First-principles data

With DFT-LDA, we obtain for nickel bismuth bromide (Ni2BiBr) (P-6m2, No. 187) (at 10 gigapascals) a density of states N(E) averaged over approximately EF ± 0.2 eV of 0.386 states/eV per atom and a mean magnitude of the group velocity on the Fermi surface of 5.118 10⁵ m/s.
Calculations on HgSbS2 (R-3m, No. 166) with DFT (PBE) yield an enthalpy of formation of -0.06 eV atom⁻¹.